Computed values

## Gd2MoO2 (I4/mmm)
r2SCAN meta-GGA results
E_form: -1.85 eV atom⁻¹

## Hf2Ga (I4/mcm)
r2SCAN meta-GGA results
E_form: -0.47 eV atom⁻¹

## MgAgHf2Zr2Pd2 (P4mm), 2 + 2 superlattice
r2SCAN meta-GGA results
E_form: -0.41 eV atom⁻¹

## ordered Ba0.5Sr0.5CdBiH (P4mm), periodic 1/1 multilayer
rev-vdW-DF2 results
remark: doubtful: it includes the strain energy of another functional's geometry
E_form: -0.52 eV atom⁻¹